Simulation summary

r2SCAN+D3(BJ) predicts that a (110)-oriented surface of tetragonal In5Ti4Sc (space group No. 123) (8.5 Å slab) has a N(E) within ~0.2 eV of EF of 0.539 states/eV per atom.
DFT (LDA) gives a (11-20)-oriented surface of rhombohedral V2AlC (vanadium aluminum carbide) (space group No. 160) (8.6 Å slab) a N(E) within ~0.2 eV of EF of 0.712 states/eV per atom.
DFT (r2SCAN) gives a (10-10)-oriented surface of hexagonal Ga3CoZr2 (space group No. 194) (4.5 Å slab) a N(E) within ~0.2 eV of EF of 0.706 states/eV per atom and a maximum local spin moment of 1.505 μ_B.
vdW-DF3-opt1 predicts that tetragonal IrCr (space group No. 123) has a N(E) within ~0.2 eV of EF of 0.942 states/eV per atom and a mean carrier speed at the Fermi energy of 4.242 10⁵ m/s.